First-principles data

Task: estimate the DFT-r2SCAN result for AgCdGaTe3 in Cm.
Answer: rms displacement along one axis (Te, 0 K) 4.3 pm and rms displacement along one axis (Te, 300 K) 13.6 pm